* free-standing (-111) slab of monoclinic (P21/c) HfO2 with 6 cation layers, unpassivated, 44 Å² surface cell containing 2 Gd_Hf and 1 oxygen vacancy, dopants mid-slab: one-shot HSE06 on r²SCAN+rVV10 orbitals and geometries (remark: not checked against measurements) energy to dissolve cubic bixbyite Gd2O3 in the host and precipitate monoclinic HfO2 0.796 eV per Gd
* a-Al2O3 with OH coverage of 7.2 nm⁻², surface Al atom (bonded to 4 O, and to N of the adsorbate; 1.7 Å below the adsorbate-free surface's top heavy atom) beside intact adsorbed SiMe2(NMe2)2, at a coverage of 0.90/nm²: PBEsol ΔSCF on r²SCAN+rVV10 geometries (remark: its lab check passed, but had no case like this; one small patch, and a learned potential made the glass; the surface is metastable, as it has a lower form) Al 2p3/2 binding energy shift relative to the substrate peak 0.72 eV
* pristine RuAl (110) facet, Cl atom (in Cl2MoO2; bonded to Mo) of reacted MoO2Cl2 (split into Cl2MoO (on Al and Ru) and O (on Al and Ru)), at a coverage of 1.00/nm²: PBEsol ΔSCF on r²SCAN+rVV10 geometries (remark: not checked against measurements; other products may be lower) ΔE_B(Cl 2p3/2) relative to Mo-bonded Cl in MoO2Cl2 gas with the surface's pre-adsorption work function added -3.53 eV
* β-Si3N4 (P63/m), N on Si's site, net spin 1 μB at charge -2 and 0 μB at charge -3: HISS (remark: such values missed their lab check) 0 K emission peak width (FWHM) for capture of a VBM hole by the -3 charge state 0.67 eV